According to HSE06, AlBr2F (Immm) has a calculated Eg (direct) of 4.82 eV.
At the HSE06 level, Pb2TmSbO6 (R-3, rhombohedral) (remark: 4f levels left out) shows a calculated Eg (direct) of 3.98 eV.